HSE run on melt-quenched amorphous Ge37Ga9Se54 (remark: a learned potential made the glass) finished: calculated energy gap excluding band tails = 2.05 eV
HSE run on melt-quenched amorphous As41Ge5S46.4Te7.6 (remark: a learned potential made the glass) finished: calculated energy gap excluding band tails = 2.34 eV
HSE run on melt-quenched amorphous As27Ge18Si11Se44 (remark: a learned potential made the glass) finished: calculated energy gap excluding band tails = 2.03 eV
HSE run on melt-quenched amorphous Ge25S75 (remark: a learned potential made the glass) finished: calculated energy gap excluding band tails = 3.12 eV
r2SCAN+D3 run on amorphous As24Ga6Te70 (remark: a learned potential made the glass) finished: calculated energy gap excluding band tails = 0.95 eV
HSE run on melt-quenched amorphous As24Se56.2Te19.8 (remark: a learned potential made the glass) finished: calculated energy gap excluding band tails = 1.88 eV
r2SCAN+D3 run on melt-quenched amorphous Ge24Se56.2Te19.8 (remark: a learned potential made the glass) finished: calculated energy gap excluding band tails = 1.44 eV